First-principles data

m-HfO₂(-111) with surface hydroxyls present as bridging OH (2.3 nm⁻²) and terminal OH (2.3 nm⁻²), reaction O-H* + HfCl4 → O-HfCl3* + HCl at a full inhibitor layer of butanethiol (bound by BuSH + OH* → C4H9S* + H2O; 3.8 per nm²), cell footprint 1.31 nm², gas pressure set to 10 Pa; transition-state theory on HSE06-D3(BJ)//r2SCAN+rVV10 (remark: not checked against measurements; from a constrained structure, not a true saddle; other bonds change too; the true top may be higher; with estimated vibrations); log10 of the net rate per site in s⁻¹, ignoring competing reactions (150 °C): -7.4; log10 of the net rate per site in s⁻¹, ignoring competing reactions (250 °C): -5.7; log10 of the net rate per site in s⁻¹, ignoring competing reactions (350 °C): -5.0